Within DD-PBE0 on HSE06 geometries, a N-on-O substitution in monoclinic InGaZnO4 (indium gallium zinc oxide) in P2/m, monoclinic (Ga and Zn ordered in rows, charge +1, spin 1, on the O site with 2 Ga and 2 Zn at a mean 1.99 Å, about Cs symmetry) (remark: this charge is never the stable one) is found to have a total spin population on the Ga atoms of -0.01 electrons, a total spin population on the In atoms of 0.00 electrons, a total spin population on the N atoms of 1.50 electrons, a total spin population on the O atoms of 0.41 electrons and a total spin population on the Zn atoms of 0.11 electrons.